Calculations on V6Ga2Si3 (Ibam, no. 72) with GGA-PBE yield an a of 7.573 Å, a unit cell dimension b of 16.25 Å and a lattice constant c of 4.875 Å. With PET-MAD-S 1.6 (machine-learned potential), we obtain for Ta3Ti2V2C7 (R-3m, no. 166) (+1.5% biaxial strain in the (11-20) plane) a strain energy per atom of 6.681 meV per atom and a direction-averaged in-plane stress σip (positive for tension) of 6.842 GPa. With PET-MAD-S 1.6 (machine-learned potential), we obtain for TaWMoP3 (P3m1, no. 156) a bulk modulus B of 203 GPa. Calculations on BeBi2TiO6 (P4mm, no. 99) with PBE+D3(BJ) (remark: doubtful) yield a conduction-band effective mass of 0.31 m₀. With DFT-LDA, we obtain for W3NbSe3Te5 (Pm) (remark: doubtful: it includes the strain energy of another functional's geometry) a formation energy of -0.27 eV/atom. With HSE06 hybrid DFT, we obtain for a free-standing 2D crystal of CuTe2I a calculated band gap of 1.82 eV. Calculations on CaMg2Bi2 (P-3m1, no. 164) (+1% biaxial strain in the (0001) plane, other dimensions held) with PBE+D3(BJ) yield a conduction-band effective mass of 0.04 m₀. With GGA-PBE, we obtain for layered alpha-LiAlO2 a calculated band gap of 6.17 eV.